[r²SCAN+rVV10] otherwise H-covered Si(001)-2×1, with one C atom in the nearest like top site that isn't bonded to the site, reaction Ge2H6(g) → GeH3* + GeH3* (dissociative adsorption) at the two atoms of one dimer (bare Si and bare Si), 2.36 nm² cell: zero-point vibrational contribution to the activation energy out of the adsorbed precursor state = -0.08 eV, ΔE_ZPE of the TS with respect to the separated reactants = -0.06 eV, zero-point vibrational energy (ZPVE) correction to the adsorption energy of the reactant before it reacts = 0.02 eV
[CCSD(T)//PBE0-D3(BJ)] gas-phase reaction Cd(OiPr)2 → Cd(OH)(OiPr) + propene (remark: not checked against measurements): 298 K reaction enthalpy = 59.7 kJ mol⁻¹
[r²SCAN+rVV10] benzotriazole adsorbed on Mo(110), with half a layer of O in threefold hollows (2×1), coverage 0.89 per nm², intact: total Bader charge summed over the adsorbate atoms, net of nuclear charge = -0.23 e, change in surface work function due to the adsorbate = -1.40 eV
[HSE06 ΔSCF on r²SCAN+rVV10 geometries] silanol-terminated SiO2 (α-cristobalite, (101) face) with 4.9 single ≡Si–OH sites per nm², surface O atom (bonded to H, and to Si of the adsorbate; accepting an H bond from O, donating an H bond to O; 0.8 Å above the adsorbate-free surface's top heavy atom) beside reacted SiCl2 (turned into Cl2HOSi (with OH from the slab, on Si)), adsorbate coverage of 0.61 per nm² (remark: its lab check passed, but had no case like this; other products may be lower): BE(O 1s) relative to E_vac of the surface prior to adsorption (single-line experimental calibration) = 538.22 eV, XPS chemical shift of O 1s from the substrate component = 0.27 eV
[transition-state theory with Eckart tunneling on ωB97M-V//ωB97X-D3(BJ)] gas-phase reaction Si(CH3)3(NHSi(CH3)3) + B(OH)(OSiH3)2 → Si(CH3)3(OB(OSiH3)2) + Si(CH3)3(NH2), second reactant: a molecular model of boron's hydroxyl; surface modeled: silica (remark: not checked against measurements): log₁₀[k∞(100 °C)/(cm³ molec⁻¹ s⁻¹)] = -27.2, log₁₀[k∞(200 °C)/(cm³ molec⁻¹ s⁻¹)] = -25.0, log₁₀[k∞(300 °C)/(cm³ molec⁻¹ s⁻¹)] = -23.6, log₁₀[k∞(400 °C)/(cm³ molec⁻¹ s⁻¹)] = -22.6
[r²SCAN+rVV10] amorphous Si36O75H6 cell representing SiO2 with one OH per six silicon atoms, one He atom, at the top of the barrier for crossing a ring of 9 Si and 9 O at one periodic cell's bottleneck, centred 2.05 Å from the nearest atom of the undisturbed structure, closest gas–glass contact He–O 2.33 Å (remark: the glass is a bond-switching model): maximum guest harmonic frequency in the frozen-host approximation = 470 1/cm, 2nd highest harmonic frequency of the guest (host atoms fixed) = 230 1/cm
[PBE0-D3(BJ)//ωB97X-D3(BJ)] gaseous Co(acac)3, name: tris(acetylacetonato)cobalt (remark: not checked against measurements): vertical ionization energy = 7.57 eV, adiabatic ionisation potential (AIP) = 7.43 eV, vertical electron affinity = 0.56 eV, electron affinity (adiabatic) = 2.22 eV, E(neutral) − E(anion) at the anion's equilibrium geometry = 3.21 eV
[CCSD(T)//PBE0-D3(BJ)] gas-phase reaction ZnCl(dmp) → ZnCl + dmp, dmp: 3-dimethylaminopropyl (remark: not checked against measurements): BDE_298 = 379.8 kJ mol⁻¹
[LAK on r²SCAN geometries] amorphous multicomponent oxide with In, Ga and Zn cations in a mole ratio of 5:1:6, O atom (bonded to 1 In and 3 Zn; 3.35 Å from the defect) at an O vacancy (charge +2; the missing O was bonded to 2 In and 1 Ga; nearest metals In at 2.2 Å, Ga at 2.5 Å, Zn at 3.2 Å, Zn at 3.3 Å and In at 3.3 Å) (remark: such values missed their lab check; a learned potential made the glass; includes a lasting rearrangement of the glass): C_Q (e²qQ/h) of ¹⁷O = 3.24 MHz
[CCSD(T)//ωB97X-D3(BJ)] I⁻ formation from gaseous SiI3 by electron-induced ion-pair dissociation, leaving SiI2⁺ (remark: not checked against measurements): 0 K thermochemical threshold energy = 7.20 eV
[harmonic transition-state theory on rev-vdW-DF2] dissociation of adsorbed SiI3OH into adsorbed SiI3 and OH on the Si-terminated (112) surface of tetragonal MoSi2 (remark: this method missed its lab check on barriers; only an estimate, as no saddle converged; further bonds break past the saddle): log10 kf(200 °C) in s⁻¹ = 12.2, log10 kf(300 °C) in s⁻¹ = 12.3, log10 kf(400 °C) in s⁻¹ = 12.5, log10 of the reverse reaction rate per site in s⁻¹ at unit coverages and 300 °C = 0.9, log10 of the reaction probability per incident gas molecule at 300 °C = 0.0
[r²SCAN+rVV10] hydroxylated α-Al2O3(0001), with 15.3 bridging OH per nm², band of the bend of OH bonded to two Al (mixed with the bend of OH bonded to two Al and Mo; the 2nd highest in wavenumber of 4 such; 5 modes per cell) at the reacting site after the step O-H* + O-MoF5* → (O)2MoF4* + HF (earlier: MoF6 binds at O-H and loses F as HF), 1.4 nm² cell (remark: the product may have lower forms): weight of the assigned motion in the band = 78 %